Simulation summary

According to HSE06 hybrid DFT, a Zn3NbTi2(110) slab (No. 123) (6.0 Å thick layer) (remark: doubtful: it includes the strain energy of another functional's geometry) has an E_surf of 2.04 J/m^2.

At the HSE06 hybrid DFT level, a MoTa2Ti6(11-20) slab (No. 147) (11.8 Å thick layer) (remark: doubtful: it includes the strain energy of another functional's geometry) shows an E_surf of 2.40 J/m^2.

At the DFT-LDA level, a FeCo(010) slab (No. 67) (7.9 Å thick layer) (remark: doubtful: it includes the strain energy of another functional's geometry) shows an E_surf of 3.10 J/m^2.

According to DFT (PBEsol), a Nb2CN(100) slab (No. 44) (8.9 Å thick layer) has an E_surf of 3.02 J/m^2.

At the DFT (PBEsol) level, an Al6Cu3Ir(11-20) slab (No. 156) (4.1 Å thick layer) shows an E_surf of 1.50 J/m^2.

At the HSEsol level, a Sn2InCu(110) slab (No. 123) (6.8 Å thick layer) (remark: doubtful: it includes the strain energy of another functional's geometry) shows an E_surf of 0.40 J/m^2.

According to DFT (PBEsol), the (110) surface of Y4RuNi3 (P4/mmm) (11.8 Å film) has an E_surf of 1.39 J/m^2.

At the vdW-DF3-opt2 level, the (010) surface of Sr2PdNiAs4 (Amm2) (11.1 Å film) (remark: doubtful: it includes the strain energy of another functional's geometry) shows an E_surf of 1.00 J/m^2.

At the DFT (PBEsol) level, a CrUO4(001) slab (No. 14) (10.7 Å thick layer) shows an E_surf of 1.01 J/m^2.

According to PET-OMat-S (machine-learned potential), the (110) surface of NiCuAl2 (Fm-3m) (6.2 Å film) has an E_surf of 1.25 J/m^2.

According to rev-vdW-DF2, an Al3Ga2PdMg3(10-10) slab (No. 189) (5.9 Å thick layer) (remark: doubtful: it includes the strain energy of another functional's geometry) has an E_surf of 1.07 J/m^2.

At the PET-MAD-S 1.6 (machine-learned potential) level, a Ga2Ag7Au2(010) slab (No. 12) (12.0 Å thick layer) shows an E_surf of 1.11 J/m^2.

According to DFT-LDA, a Hg4MgSeTe4(100) slab (No. 44) (9.1 Å thick layer) (remark: doubtful: it includes the strain energy of another functional's geometry) has an E_surf of 0.29 J/m^2.

According to r²SCAN+D3(BJ)-ATM, a GaTaSc(100) slab (No. 129) (9.7 Å thick layer) has an E_surf of 2.27 J/m^2.

According to PET-MAD-S 1.6 (machine-learned potential), a Ru6NbTi5(001) slab (No. 71) (6.5 Å thick layer) has an E_surf of 2.77 J/m^2.

At the r2SCAN meta-GGA level, a Pd2TeSe2S(100) slab (No. 4) (18.3 Å thick layer) (remark: doubtful: it includes the strain energy of another functional's geometry) shows an E_surf of 0.43 J/m^2.

At the r²SCAN+SOC level, an AlPt4Sc2Ge(010) slab (No. 38) (8.8 Å thick layer) (remark: doubtful: it includes the strain energy of another functional's geometry) shows an E_surf of 1.76 J/m^2.

According to DFT-LDA, an AgCa5(110) slab (No. 123) (10.6 Å thick layer) (remark: doubtful: it includes the strain energy of another functional's geometry) has an E_surf of 0.73 J/m^2.

According to PET-OMat-S (machine-learned potential), an A-type Sm2O3(0001) slab (17.3 Å thick layer) has an E_surf of 0.76 J/m^2.

According to SevenNet-0 (machine-learned potential), an Al4NiRh2Ru(110) slab (No. 99) (8.4 Å thick layer) has an E_surf of 1.74 J/m^2.

At the r2SCAN meta-GGA level, a BaO(10-10) slab (No. 194) (3.9 Å thick layer) shows an E_surf of 0.42 J/m^2.

At the HSE06 hybrid DFT level, a Ta2Na2SeS3(11-20) slab (No. 156) (5.1 Å thick layer) (remark: doubtful: it includes the strain energy of another functional's geometry) shows an E_surf of 1.09 J/m^2.

According to r²SCAN+rVV10, the (11-20) surface of BaCoF6 (R-3m) (10.9 Å film) has an E_surf of 0.38 J/m^2.

According to DFT-LDA, a CoPtGe(11-20) slab (No. 156) (8.1 Å thick layer) (remark: doubtful: it includes the strain energy of another functional's geometry) has an E_surf of 1.93 J/m^2.

According to MACE-MPA-0 (machine-learned potential), a SnCoTcTi(110) slab (No. 216) (8.7 Å thick layer) has an E_surf of 1.86 J/m^2.

According to HISS, a GaAg2S3(010) slab (No. 9) (6.0 Å thick layer) (remark: doubtful: it includes the strain energy of another functional's geometry) has an E_surf of 0.53 J/m^2.

At the WC level, an AuPdSb2(10-10) slab (No. 164) (3.7 Å thick layer) (remark: doubtful: it includes the strain energy of another functional's geometry) shows an E_surf of 0.51 J/m^2.

According to r²SCAN+SOC, a La6PS5(010) slab (No. 12) (18.6 Å thick layer) (remark: doubtful: it includes the strain energy of another functional's geometry) has an E_surf of 1.02 J/m^2.

According to DFT (PBEsol), a ZnBaOS(100) slab (No. 29) (9.4 Å thick layer) has an E_surf of 0.42 J/m^2.

According to MACE-MPA-0 (machine-learned potential), an AuRh2Hf2(100) slab (No. 127) (11.0 Å thick layer) has an E_surf of 1.62 J/m^2.

At the HSE06 hybrid DFT level, an ilmenite-type MgGeO3(10-11) slab (16.4 Å thick layer) shows an E_surf of 1.69 J/m^2.

According to r2SCAN meta-GGA, the (001) surface of PdAu3Sn6 (P21/c) (4.8 Å film) has an E_surf of 0.50 J/m^2.